A (010) thin film of Nb2As3P (around 8 Å in thickness, indices relative to the ordered structure's axes, outermost As exchanged for Bi) was studied in PBEsol, where its mean distance to the nearest neighbour equals 2.558 Å and its height between the outermost atoms equals 8.466 Å.
the (100) tetragonal MgTa2O6 surface [#136] (film thickness 7.2 Å) was studied in PBE, where its mean distance to the nearest neighbour equals 1.928 Å, its distance between the film's outermost nuclei equals 6.884 Å and its shortest distance between two atoms equals 1.828 Å.
The (11-20) surface of TiWN [P3m1] (6.0 Å film) was studied in PBE, where its mean distance to the nearest neighbour equals 2.016 Å, its distance between the film's outermost nuclei equals 4.406 Å and its shortest distance between two atoms equals 1.981 Å.
the (010) monoclinic Zn3STe2 surface [#8] (film thickness 6.3 Å) was studied in PBE, where its mean distance to the nearest neighbour equals 2.444 Å, its distance between the film's outermost nuclei equals 4.868 Å and its shortest distance between two atoms equals 2.304 Å.
the (100) tetragonal LaNiBN surface [#129] (film thickness 3.8 Å) was studied in PBE, where its mean distance to the nearest neighbour equals 1.835 Å, its distance between the film's outermost nuclei equals 1.881 Å and its shortest distance between two atoms equals 1.426 Å.
A (110) film of InAs (about 13 Å thick, with Sb for the outermost As) was studied in PBE, where its mean distance to the nearest neighbour equals 2.681 Å, its height between the outermost atoms equals 11.97 Å and its distance from a replaced site to the nearest atom of the rest of the film equals 2.796 Å.
Within PBE, the (100) monoclinic YSc4N5 surface [#12] (film thickness 14.1 Å) is found to have a mean distance to the nearest neighbour of 2.156 Å, a distance between the film's outermost nuclei of 12.61 Å and a shortest distance between two atoms of 2.017 Å.
Within PBEsol, the (10-10) trigonal Sc2InN3 surface [#164] (film thickness 11.2 Å) is found to have a mean distance to the nearest neighbour of 2.122 Å, a distance between the film's outermost nuclei of 10.07 Å and a shortest distance between two atoms of 1.991 Å.